formula & symmetry & functional & remark & ΔE$_{mix}$ vs. Fm$\bar{3}$m LuS and Fm$\bar{3}$m LuSe [meV per atom] \\
\hline
ordered LuSe$_{0.5}$S$_{0.5}$ & P4/mmm & r2SCAN+D4+SOC & doubtful: it includes the strain energy of another functional's geometry & 28.80 \\